Calculated properties

Task: estimate the r2SCAN+rVV10 result for individual Al atom on a free-standing 1H-WSe2 monolayer in which O occupies one Se site of the upper Se plane (initial adsorption site, atom arriving from below) (remark: the spin state depends on the k-mesh).
Answer: Hirshfeld spin moment of Al 0.00 μB and total spin magnetic moment 1 μB